Crystal & Space group & System & Theory & Remark & Electron effective mass m* [m0] \\
\hline
C$_{28}$H$_{24}$N$_{2}$O$_{4}$S$_{4}$ & P$\bar{1}$ & P = 0.5 GPa & HLE16 & - & 2.47 \\
ordered Zn$_{0.5}$Cd$_{0.5}$Te & R3m & - & r2SCAN meta-GGA & - & 0.10 \\
cesium uranate & Cmmm & - & AM05 & doubtful & 5.73 \\
Li6TaBiO8 & Fmm2 & -3% uniaxial strain along [010], other dimensions held & r2SCAN+SOC & - & 1.14 \\
Ti$_{3}$Sr$_{2}$BaO$_{9}$ & P$\bar{3}$m1 & uniaxial strain ε = +0.8% along [11$\bar{2}$0] & r2SCAN meta-GGA & - & 0.62 \\
SnGaAuSe$_{4}$ & I$\bar{4}$ & - & r2SCAN meta-GGA & - & 0.12 \\
ordered Cs$_{0.5}$Na$_{0.5}$BiTi$_{2}$O$_{6}$ & Amm2 & (001) in-plane biaxial strain of -1.5%, no out-of-plane cell relaxation & r2SCAN meta-GGA & - & 0.54 \\
NbCoSr$_{2}$O$_{6}$ & Fm$\bar{3}$m & - & MGGAC & doubtful & 0.55 \\
KSeO$_{4}$ & P$\bar{1}$ & uniaxially strained by +2.25% along [100], zero transverse strain & r2SCAN meta-GGA & - & 1.68 \\
Ge$_{20}$H$_{46}$N$_{2}$O$_{2}$Zn$_{2}$ & P$\bar{1}$ & - & r2SCAN+D3(BJ) & - & 1.00 \\
Tl$_{2}$GeBr$_{3}$Cl$_{2}$I & Cm & at the lattice parameters of Cs$_{2}$GeBr$_{3}$Cl$_{2}$I & HSE06 hybrid DFT & - & 0.57 \\
titanium orthosilicate & P2$_{1}$ & - & DFT (PBEsol) & doubtful & 6.11 \\
CsNiF3 & Pm-3m & - & DFT (PBEsol) & not the ground state; doubtful & 1.61 \\
C10H6I2N2O4 & P-1 & - & r2SCAN+D3(BJ) & - & 4.69 \\
Pb3Cd2Se5 & R-3m & - & DFT (PBEsol) & - & 0.18 \\
BiAlO$_{3}$ & C2/m & at the lattice parameters of ScBiO$_{3}$ & r2SCAN meta-GGA & - & 0.78 \\
CrFCl$_{2}$ & Immm & biaxial ε$_{∥}$ = +1%, (001) plane & rev-vdW-DF2 & doubtful & 1.07 \\
Cd$_{5}$MgS$_{5}$Se & P3m1 & - & DFT-LDA & - & 0.10 \\
C10H7F2NO3S & P-1 & - & rVV10 & - & 3.02 \\
C$_{2}$H$_{6}$Br$_{5}$SeTa & Cmc2$_{1}$ & (100) in-plane biaxial strain of +1.6%, no out-of-plane cell relaxation & r2SCAN+rVV10 & doubtful & 3.89 \\
ordered Rb$_{1.5}$K$_{0.5}$CuSb & Pm & - & DFT (PBEsol) & - & 0.44 \\
C13H17I2N5O2Pt & P-1 & - & BEEF-vdW & - & 4.20 \\
IBr$_{3}$ & P$\bar{1}$ & - & HSE06+D3 & - & 0.47 \\
LaFBr$_{2}$ & R3m & - & vdW-DF3-opt1 & - & 1.34 \\